First-principles data

Ba4Mg3Ag (P4/mmm)
functional: MACE-MPA-0 (machine-learned potential)
heat of formation: -0.09 eV/atom

BaLaCuS3 (Cmcm)
functional: PET-OMat-S+D3(BJ) (machine-learned potential)
heat of formation: -1.83 eV/atom

TaNb2W8 (C2/m)
functional: MACE-MPA-0 (machine-learned potential)
heat of formation: -0.07 eV/atom

ZrNb7Ni (Imm2)
functional: PET-OMat-S (machine-learned potential)
heat of formation: 0.01 eV/atom

MgZn5STe5 (Pm)
functional: r2SCAN
heat of formation: -0.69 eV/atom

Ti2PdN (R-3m)
functional: PBEsol
heat of formation: -1.27 eV/atom

FeCoPt (I4mm)
functional: PBEsol
heat of formation: -0.05 eV/atom

La3Pd4Ga4 (Immm)
functional: r2SCAN
heat of formation: -0.87 eV/atom

RhNi3Al4 (P4/mmm)
functional: PET-OMat-S (machine-learned potential)
heat of formation: -0.75 eV/atom

Mo8Rh4AlNi3 (I4/mmm)
functional: HSE06
remark: doubtful: it includes the strain energy of another functional's geometry
heat of formation: -0.03 eV/atom

AgCuAl2Te4 (I-42m)
functional: MACE-MPA-0 (machine-learned potential)
heat of formation: -0.35 eV/atom

ordered Rb0.5Li0.5HCl2 (I222)
functional: PBEsol+D3
heat of formation: -1.50 eV/atom

Ca2CdAsBi (Cmc21)
functional: r2SCAN
heat of formation: -0.96 eV/atom

TaPd9Sb2 (P4/mmm)
functional: MS-B86bl
remark: doubtful: it includes the strain energy of another functional's geometry
heat of formation: -0.45 eV/atom

CsGeBiBr6 (P312)
functional: PET-MAD-S 1.6 (machine-learned potential)
heat of formation: -1.16 eV/atom

SnPtS2Se2 (C2/m)
functional: LDA
remark: doubtful: it relaxed to a cell whose proportions differ from the given one's by over 8%
heat of formation: -0.47 eV/atom

Cr2WPt (Ama2)
functional: optB86b-vdW
remark: doubtful: it includes the strain energy of another functional's geometry
heat of formation: 0.01 eV/atom

Nb4Pd8TlInGa2 (Fmmm)
functional: HSE06
remark: doubtful: it includes the strain energy of another functional's geometry
heat of formation: -0.44 eV/atom

TiNiSi (P-62m)
functional: HSE06
remark: doubtful: it includes the strain energy of another functional's geometry
heat of formation: -0.84 eV/atom

LiSrP (Pnma)
functional: PET-OMAD-S (machine-learned potential)
heat of formation: -1.01 eV/atom

Au3Ge2 (P-1)
functional: HSE06
remark: doubtful: it includes the strain energy of another functional's geometry
heat of formation: 0.13 eV/atom

MgRh2Zn2 (P4/mbm)
functional: LDA
remark: doubtful: it includes the strain energy of another functional's geometry
heat of formation: -0.36 eV/atom

Mn2FePdCoNi (I4mm)
functional: SevenNet-l3i5 (machine-learned potential)
remark: doubtful: it relaxed to a cell whose proportions differ from the given one's by over 8%
heat of formation: -0.05 eV/atom

Na3HClF (C2/m)
functional: r2SCAN
heat of formation: -1.70 eV/atom